InAl4NSb4 (I-4), under 1 GPa / DFT (PBEsol) / reciprocal of the direction-averaged inverse hole effective mass 0.501 m₀ / arithmetic mean of the Voigt and Reuss shear moduli 31.80 GPa / Hill-averaged Young's modulus 82.98 GPa / elastic tensor component C11 105.6 GPa / elastic tensor component C12 49.02 GPa
TaCu3 (Fm-3m) / MS-PBEl (remark: doubtful: it includes the strain energy of another functional's geometry) / formation energy from the elements 0.10 eV atom⁻¹